Computed values

tetragonal Sn<sub>2</sub>BeMgAs<sub>4</sub> [I-4], (100) surface, 5.8 Å slab / DFT-PBEsol / electron affinity (EA) 4.27 eV
monoclinic SnInLaCa<sub>3</sub>Ge<sub>4</sub> [Pm] / MS2 / calculated band gap 0.00 eV
trigonal Bi<sub>3</sub>Sb<sub>3</sub>Se<sub>2</sub>Te<sub>7</sub> [P3m1], As substitutional on Te (site 3 of 7), substituted fraction x = 1/21 / r2SCAN+D3(BJ) / calculated largest E<sub>g</sub> near the Fermi energy 0.402 eV / calculated ε(lowest unoccupied) − ε(highest occupied) 0.000 eV
MnNi2Al4 [R-3m], neutral Ni vacancy, 28-atom cell / DFT (LDA) / DOS near E<sub>F</sub> (about ±0.4 eV) 0.603 states/eV per atom / spin polarization near E<sub>F</sub> -46.19 % / net spin magnetic moment per cell 6.967 μ_B / maximum site-projected spin moment 2.126 μ_B
CaCu5-type Ni<sub>5</sub>La, Zn substitutional on Ni (6-fold site), 3.33% Zn-doped / DFT-PBEsol (remark: doubtful: the average over energy may be far from the value at the Fermi level itself, and can even change the other way) / DOS near E<sub>F</sub> (about ±0.4 eV) 1.146 states/eV per atom
tetragonal ZnTl<sub>2</sub>MgF<sub>6</sub> [P4/mmm] / r2SCAN+SOC / E<sub>f</sub> -2.67 eV/atom
tetragonal Zn<sub>4</sub>Ag<sub>3</sub>Pt [P4/mmm] / r2SCAN+SOC / DOS near E<sub>F</sub> (about ±0.2 eV) 0.270 states/eV per atom
CdHg2Se2Te [Cm], Br substituting for Te, 1 in 6 / hybrid DFT (HSE06) / calculated largest E<sub>g</sub> near the Fermi energy 0.364 eV / calculated ε(lowest unoccupied) − ε(highest occupied) 0.000 eV
tetragonal Mo<sub>2</sub>SrSi<sub>2</sub>C [P4/mmm] / PBEsol+DMFT / max. long-lived d moment (PM state) 0.180 μ_B / maximum instantaneous local moment of a d shell 1.725 μ_B
monoclinic AuRbSeS<sub>2</sub> [C2/c], (010) surface, 12.4 Å slab / MS0 (remark: doubtful: it includes the strain energy of another functional's geometry) / surface energy γ 0.07 J m⁻²
monoclinic Ni<sub>4</sub>Pd<sub>3</sub>IrSi<sub>8</sub> [Cm], neutral Ni monovacancy (site 2 of 3), supercell of 32 atoms / hybrid DFT (HSE06) / DOS near E<sub>F</sub> (about ±0.4 eV) 0.237 states/eV per atom
orthorhombic Pt<sub>3</sub>CoLa<sub>2</sub>Ge<sub>4</sub> [C222], Au substitutional on Pt (4-fold site), substituted fraction x = 1/9 / DFT-PBEsol / substitution energy E<sub>sub</sub> 0.95 eV
xenotime-type DyAsO<sub>4</sub> / SOGGA / magnetization M 0.83 μB/atom
Ra2CuPoO6 [Fm-3m], Sb substituting for Po, 1 in 4 / DFT (r2SCAN) / cell parameter a 8.338 angstrom / avg. dopant–NN distance (6 neighbors) 2.025 angstrom / relative variation of the volume per atom -1.404 %
monoclinic Cu<sub>4</sub>Na<sub>3</sub>KS<sub>4</sub> [C2/m] / PET-MAD-S 1.6+D3(BJ) (machine-learned potential) / G<sub>VRH</sub> 32.13 GPa / Hill-averaged Young's modulus 79.76 GPa / frequency of the highest optical mode at Γ in the computed cell 351.6 cm-1 / enthalpy of mixing ΔH<sub>mix</sub> from the P63/mmc end members KCuS and NaCuS 13.93 meV per atom / Poisson's ratio from the Hill-averaged bulk and shear moduli 0.241 / speed of sound (longitudinal, polycrystalline) 5.017 km/s
tetragonal Bi<sub>4</sub>Sr<sub>10</sub>O<sub>3</sub> [I4/mmm], neutral Bi on the Sr site (site 2 of 4), supercell of 34 atoms / optB88-vdW (remark: doubtful) / DOS near E<sub>F</sub> (about ±0.4 eV) 0.264 states/eV per atom
orthorhombic Ti<sub>3</sub>SiO [Cmcm], Ge substitutional on Si, substituted fraction x = 1/6 / DFT (r2SCAN) / cell parameter a 3.156 angstrom / b 10.36 angstrom / length of lattice vector c 7.964 angstrom / avg. dopant–NN distance (8 neighbors) 2.599 angstrom / relative variation of the volume per atom 0.469 %
monoclinic ScY<sub>5</sub>Sb<sub>6</sub> [C2/m], Sn substitutional on Sb (site 2 of 2), substituted fraction x = 1/18 / BEEF-vdW / DOS near E<sub>F</sub> (about ±0.4 eV) 0.217 states/eV per atom
Hf3NbAg4Ge8 [I4mm] / DFT (r2SCAN) / volume per atom 17.5 A^3/atom
GaAlAs2 [P3m1], neutral Al vacancy (site 2 of 3), 48-atom cell, from the pure elements / DFT-PBEsol (remark: doubtful) / defect formation enthalpy ΔH<sub>f</sub> 3.66 eV
tetragonal Al<sub>2</sub>BP<sub>2</sub>As [I-4m2], (100) surface, 7.3 Å slab / mBEEF / VBM depth below vacuum 5.38 eV
tetragonal AuPt<sub>2</sub>Sc<sub>3</sub> [P4/mmm], neutral Pt on the Au site, 24-atom cell, chemical potentials of the pure elements / hybrid DFT (HSE06) (remark: doubtful: it includes the strain energy of another functional's geometry) / defect formation enthalpy ΔH<sub>f</sub> -0.93 eV
trigonal CoRaO<sub>6</sub>At [P312], neutral native At interstitial, supercell of 27 atoms / r2SCAN-L (remark: doubtful: the moment doesn't fit the electron count, so bands are partly filled on this k-mesh) / net spin magnetic moment per cell 0.656 μ_B / maximum site-projected spin moment 0.142 μ_B
InPd<sub>7</sub>, (100)-cut slab, ≈8 Å thick, In → Mg substitution at the outermost In sites / DFT-PBEsol / vacuum work function 4.92 eV